DFT results

V3WIr4 (Cmmm); DFT-r2SCAN; absorption cross section per particle volume (C_abs/V) for a small sphere immersed in water, 400 to 700 nm 7.3 μm²/μm³; absorption cross section per particle volume (C_abs/V) for a small sphere immersed in water, 700 to 1350 nm 4.2 μm²/μm³
La5Se7 (C2/m); r2SCAN+rVV10; absorption cross section per particle volume (C_abs/V) for a small sphere immersed in water, 400 to 700 nm 2.1 μm²/μm³; absorption cross section per particle volume (C_abs/V) for a small sphere immersed in water, 700 to 1350 nm 3.5 μm²/μm³
magnesium rhodium germanide Mg5Rh6Ge (Immm, No. 71); DFT-r2SCAN; absorption cross section per particle volume (C_abs/V) for a small sphere immersed in water, 400 to 700 nm 21 μm²/μm³; absorption cross section per particle volume (C_abs/V) for a small sphere immersed in water, 700 to 1350 nm 7.1 μm²/μm³
yttrium tungsten telluride Y6WTe2 (P-62m, No. 189); r2SCAN+rVV10; absorption cross section per particle volume (C_abs/V) for a small sphere immersed in water, 400 to 700 nm 21 μm²/μm³; absorption cross section per particle volume (C_abs/V) for a small sphere immersed in water, 700 to 1350 nm 5.2 μm²/μm³
Ta3Ru (Cmcm); DFT-r2SCAN; absorption cross section per particle volume (C_abs/V) for a small sphere immersed in water, 400 to 700 nm 11 μm²/μm³; absorption cross section per particle volume (C_abs/V) for a small sphere immersed in water, 700 to 1350 nm 3.2 μm²/μm³
Ba2Pd6Sb (C2/m); DFT-r2SCAN; absorption cross section per particle volume (C_abs/V) for a small sphere immersed in water, 400 to 700 nm 20 μm²/μm³; absorption cross section per particle volume (C_abs/V) for a small sphere immersed in water, 700 to 1350 nm 7.6 μm²/μm³
Rh12IrPt3 (P4/mmm); DFT-r2SCAN; absorption cross section per particle volume (C_abs/V) for a small sphere immersed in water, 400 to 700 nm 6.8 μm²/μm³; absorption cross section per particle volume (C_abs/V) for a small sphere immersed in water, 700 to 1350 nm 1.5 μm²/μm³
rhodium bismuth antimonide RhBiSb (P21/c, No. 14); DFT-r2SCAN; absorption cross section per particle volume (C_abs/V) for a small sphere immersed in water, 400 to 700 nm 9.9 μm²/μm³; absorption cross section per particle volume (C_abs/V) for a small sphere immersed in water, 700 to 1350 nm 3.9 μm²/μm³